DFT results

Calculations on the intermetallic Ti2ZnAl3(100) surface [No. 65] (3.8 Å film) with DFT (PBEsol) yield an average DOS within approximately ±0.2 eV of the Fermi level of 1.310 states/eV per atom.

With DFT (PBEsol), we obtain for the intermetallic Rh2CoSn(100) surface [No. 139] (4.0 Å film) a nearest-neighbor distance averaged over all atoms of 2.547 angstrom, a slab thickness d between the centres of the outermost atoms of 2.777 angstrom and a shortest interatomic distance of 2.495 angstrom.

With DFT (PBEsol), we obtain for the BaBePH(11-20) surface [No. 156] (17.9 Å film) an ionization energy of 3.81 eV.

With OFR2, we obtain for a neutral Ni vacancy defect (v(Ni)) (next to 12 Ni) in intermetallic Ni7Sn [No. 225] (32-atom cell, Sn-rich) (remark: doubtful: it includes the strain energy of another functional's geometry) an E_form of 1.74 eV.